{"compound": "Ag2MgSiSeTe3", "space_group": "Cm", "method": "PET-MAD-S 1.6+D3(BJ) (machine-learned potential)", "Voigt–Reuss–Hill shear modulus [GPa]": 14.24, "polycrystalline Young's modulus (Hill) [GPa]": 38.80, "polycrystalline Poisson's ratio ν (Hill average)": 0.362, "isotropic aggregate V_P [km s⁻¹]": 3.553, "v_t (polycrystal) [km s⁻¹]": 1.651, "Debye characteristic temperature from elastic data [K]": 180.2}
{"compound": "Ni2CuAl4", "space_group": "R3m", "method": "EAM (force field)", "remark": "doubtful: it relaxed to a cell whose proportions differ from the given one's by over 8%", "Voigt–Reuss–Hill shear modulus [GPa]": 32.80, "polycrystalline Young's modulus (Hill) [GPa]": 86.94, "C11 [GPa]": 127.1, "C12 [GPa]": 59.13, "C13 [GPa]": 55.83, "C33 [GPa]": 152.9}
{"compound": "Zr6ZnBi2", "space_group": "P-62m", "method": "PET-MAD-S 1.6 (machine-learned potential)", "Voigt–Reuss–Hill shear modulus [GPa]": 46.74, "polycrystalline Young's modulus (Hill) [GPa]": 121.1, "C11 [GPa]": 164.9, "C12 [GPa]": 73.00, "C13 [GPa]": 72.03, "C33 [GPa]": 129.4}
{"compound": "MnPtSe4", "space_group": "C2/m", "method": "rev-vdW-DF2", "Voigt–Reuss–Hill shear modulus [GPa]": 28.30, "polycrystalline Young's modulus (Hill) [GPa]": 71.20, "max. atomic spin moment m_s [μB]": 2.804, "polycrystalline Poisson's ratio ν (Hill average)": 0.258}
{"compound": "HgMg4S2Te3", "space_group": "R3m", "method": "PET-OMAD-S (machine-learned potential)", "Voigt–Reuss–Hill shear modulus [GPa]": 12.15, "polycrystalline Young's modulus (Hill) [GPa]": 33.20, "C11 [GPa]": 61.10, "C12 [GPa]": 33.05, "C13 [GPa]": 29.51, "C33 [GPa]": 67.91}
{"compound": "Li4Pd2GaAl", "space_group": "P-6m2", "method": "PET-OMat-S (machine-learned potential)", "Voigt–Reuss–Hill shear modulus [GPa]": 14.50, "polycrystalline Young's modulus (Hill) [GPa]": 39.55, "C11 [GPa]": 104.0, "C12 [GPa]": 69.31, "C13 [GPa]": 30.43, "C33 [GPa]": 41.71}
{"compound": "TiNb2AlC2", "space_group": "P6_3/mmc", "method": "PET-OMAD-S (machine-learned potential)", "Voigt–Reuss–Hill shear modulus [GPa]": 116.3, "polycrystalline Young's modulus (Hill) [GPa]": 285.5, "C11 [GPa]": 311.5, "C12 [GPa]": 85.49, "C13 [GPa]": 117.0, "C33 [GPa]": 307.6}
{"compound": "FeIrPt6", "space_group": "I4/mmm", "method": "PET-OMat-S (machine-learned potential)", "Voigt–Reuss–Hill shear modulus [GPa]": 81.64, "polycrystalline Young's modulus (Hill) [GPa]": 211.0, "C11 [GPa]": 255.4, "C12 [GPa]": 142.1, "C13 [GPa]": 120.7, "C33 [GPa]": 246.5}